At the optB86b-vdW level, RuO₄ in C2/c, monoclinic shows a net magnetic moment μ of 0.0 Bohr magnetons per atom.

According to derived from HSE06, and from the Bethe-Salpeter equation (on r2SCAN's bands, from G0W0's gap), with any spin-orbit correction, Sr₉Y₂O₁₂ in P3̄m1, trigonal (gap: G0W0) has a lowest bright exciton energy (incl. any SOC shift) of 5.23 eV.

According to r2SCAN, GaO in Amm2, orthorhombic has a formation enthalpy of -1.7 eV per atom.

According to r2SCAN, NaSmW₂O₈ in I4̄, tetragonal has a V/N of 13 Å³ per atom.

At the r2SCAN+rVV10 level, K₇Sr₂Te₃ in P3̄m1, trigonal shows a formation enthalpy of -0.9 eV per atom.

At the r2SCAN+rVV10 level, TiMo₂(011̄2) in P3̄m1, trigonal shows a surface energy γ of 3.0 J m⁻².

According to HSE06, FeO(OH) in R3m, rhombohedral has a calculated direct band gap of 3.65 eV.

At the HSE06+D3 level, BaCd₂Sb₂ in Pnma, orthorhombic shows a formation enthalpy of -0.6 eV per atom.

According to r2SCAN+rVV10, Na₂SnBi₃ in Pmn2₁, orthorhombic has a V/N of 30 Å³ per atom.

At the r2SCAN level, Nb₂Mo₂SiC₃ in P6₃/mmc, hexagonal shows a net magnetic moment μ of 0.0 Bohr magnetons per atom.

At the r2SCANh level, NiIn₂O₄ in P4₁22, tetragonal shows a formation enthalpy of -1.7 eV per atom.

At the TASK level, HgZnGeS₄ in I4̄, tetragonal shows a calculated Eg^dir − Eg (TASK) of 0.00 eV.

According to HSE06+D3, ZnC₃H₉P₂O₆N·H₂O in P1̄, triclinic has a net magnetic moment μ of 0.0 Bohr magnetons per atom.

Measurements on YAsO4 (chernovite, I41/amd) find a density of 4.87 g/cm³. According to r2SCAN, YAsO₄ in P2₁/c, monoclinic has a mass density of 5.10 g/cm3, a formation energy ΔEcp relative to the most competing phases of 54 meV atom⁻¹ and a cohesion energy of 5.63 eV per atom.

At the r2SCAN level, GdTaO₃(011) in P2₁, monoclinic (remark: may be polar) shows a surface energy γ of 1.6 J m⁻².

At the Boltzmann equation in PET-MAD, on a structure that the potential relaxed and DFT didn't level, K₃CdZn₂P₃ in Cmcm, orthorhombic (temperature: 300) shows an isotropic average of the lattice thermal conductivity κl at 300 K from MLP-based BTE calculations of 3.20 W/(m K), a phonon thermal conductivity in the direction of highest conductivity at 300 K from Boltzmann transport calculations with an ML potential of 4.18 W/(m K), a κL along the lowest-κ direction at 300 K (MLIP, BTE) of 1.53 W/(m K), a MLIP-based Boltzmann-transport lattice thermal conductivity anisotropy (highest/lowest direction) at 300 K of 2.72, an average isotopically pure lattice thermal conductivity at 300 K (BTE, machine-learning potential) of 3.28 W/(m K) and an average phonon linewidth as a percentage of frequency at 300 K from a BTE calculation with a machine learning potential (MLP) of 1.06 %.